First-principles data

LaScPt2Zn (#119), +3% biaxial strain in the (001) plane
functional: HSEsol
density of states within about 0.2 eV of the Fermi level: 0.541 states/eV per atom
energy relative to the unstrained cell: 15.06 meV/atom
mean in-plane stress, positive in tension: 3.627 GPa

AlGa2P2Sb (#8)
functional: DFT-PBEsol
shear modulus (Hill average): 42.11 GPa
Young's modulus (Hill average): 105.8 GPa
Poisson's ratio (Hill average): 0.256
Vickers hardness (empirical estimate): 6.358 GPa
longitudinal speed of sound in a polycrystal: 5.489 km/s

CdPb3S3Se (#160)
functional: SOGGA
hole mass (harmonic mean over directions): 0.641 m_e

Ca2PdPtN2 (#47)
functional: DFT (LDA)
volume: 16 Å³ per atom

Ba3InO (#221)
functional: DFT-r2SCAN
volume: 33 Å³ per atom

Na2MgSiS4 (#121)
functional: MACE-MPA-0 (machine-learned potential)
volume: 21 Å³ per atom

Ti3W2V (#123)
functional: SevenNet-0 (machine-learned potential)
remark: not the ground state
formation energy: -0.1 eV per atom

SnPbSe2 (P63mc)
functional: DFT-HSE06
calculated smallest direct gap: 1.531 eV

SbS2 (C2/m)
functional: DFT (LDA)
calculated band gap: 0.6 eV

Ga2AlB2P5 (Cm)
functional: DFT-PBEsol
volume: 16 Å³ per atom

AuCoP (#216)
functional: MACE-MPA-0 (machine-learned potential)
volume: 15 Å³ per atom

TiIrRhCd (#216)
functional: DFT-HSE06
remark: without LO-TO splitting
highest zone-center phonon frequency: 211 cm⁻¹

ScTa3 (#194)
functional: BEEF-vdW
density of states within about 0.2 eV of the Fermi level: 1.214 states/eV per atom

Ba2SrS3 (P-3m1)
functional: DFT-PBEsol
remark: without LO-TO splitting
highest zone-center phonon frequency: 246 cm⁻¹

VCoGa2 (P4/mmm)
functional: PET-OMat-S (machine-learned potential)
elastic constant C44: 104.3 GPa
Poisson's ratio (Hill average): 0.316
longitudinal speed of sound in a polycrystal: 5.471 km/s
transverse speed of sound in a polycrystal: 2.837 km/s
elastic Debye temperature: 401.1 K

Be2Al2Si2P3N3 (#1)
functional: DFT-PBEsol
shear modulus (Hill average): 77.49 GPa
Young's modulus (Hill average): 196.0 GPa
highest zone-centre vibration of the computed cell: 748.1 cm⁻¹
energy of mixing from BeAlSiN3 and BeAlSiP3 in the Cc structure: 236.3 meV/atom
Poisson's ratio (Hill average): 0.265
longitudinal speed of sound in a polycrystal: 9.144 km/s